First-principles data

When the Zn_{i}⁰ defect in Zn3S2Se [P3m1] (36-atom supercell, referenced to the pure elements) is calculated with LDA, the defect formation enthalpy ΔHf is 3.0 eV.
We ran PBE+D3(BJ) on the (0001) surface plane of B6P (boron subphosphide) [R-3m] (film thickness 7.9 Å) and found that its calculated direct gap Eg,dir is 1.281 eV.
When the In_{Si} defect in ordered TiSi0.5Ge0.5 [Pmmm] (1 out of 8) is calculated with LDA (remark: doubtful: it includes the strain energy of another functional's geometry), the energy of substitution is 1.1 eV.
We ran SevenNet-l3i5 (machine-learned potential) on a W2MoGe2Si4(010) slab [Imm2] (film thickness 14.7 Å) and found that its γ_surf is 2.1 J/m².
When a neutral S vacancy in MgZnSSe [P3m1] (36-atom cell) is calculated with PBE, the mean outward NN displacement Δr around the defect is -0.005 angstrom and the maximum host-atom displacement Δr_max is 0.747 angstrom.
When a 2D slab of Mg4H2O5 [P-3m1] (1L) is calculated with HSE06@PBE, the E_vac − E_VBM is 5.0 eV.
When the (010) surface of HfZrTiN3 [Imm2] (4.4 Å film) is calculated with PET-OMAD-S (machine-learned potential), the γ_surf is 1.4 J/m².
When a neutral In interstitial in In6P3As2Sb [P1] (24-atom cell, from the pure elements) is calculated with revTPSS (remark: doubtful: it includes the strain energy of another functional's geometry), the defect formation enthalpy ΔHf is 2.5 eV.
When Ru2GaAl [P4/mmm] is calculated with PBEsol, the Debye temperature (elastic) is 484.6 K.
We ran LDA on AgAl [P-6m2] ((0001) biaxial strain, ε∥ = -0.8%) and found that its electronic density of states near the Fermi level (within about 0.4 eV) is 0.247 states/eV per atom.
When a 2D slab of SnSSe is calculated with PBEsol, the unit-cell parameter a is 3.720 angstrom, the average nearest-neighbour interatomic distance is 2.623 angstrom, the thickness d from the bottommost to the topmost atom is 3.061 angstrom and the mean nearest-neighbour (NN) distance of selenium for a coordination number of 3 is 2.682 angstrom.
When a 2D slab of PdTa2Se5 [Cmcm] (1L) is calculated with PET-OMat-S (machine-learned potential) (remark: doubtful: it includes the strain energy of another functional's geometry), the ΔHf is -0.7 eV per atom.